First-principles data

When an unsupported 6-cation-layer HfO2 (-111) slab cleaved from the monoclinic P21/c phase (2 substitutional Dy (Hf site, central layers) and 1 V_O per 44 Å² supercell, clean slab) is calculated with one-shot HSE06 on r²SCAN+rVV10 orbitals and geometries (remark: not checked against measurements), the solution energy (taking up bixbyite Dy2O3 and giving off monoclinic HfO2) is 0.770 eV per Dy.